First-principles data

CdI2-type hafnium disulfide, (0001) biaxial strain, ε = +0.5%; DFT-LDA; theoretical minimum vertical band gap: 1.599 eV
monoclinic ordered Al0.875Ga0.125As (space group Pm); PET-MAD-S 1.6 (machine-learned potential); cell volume per atom: 23 A^3/atom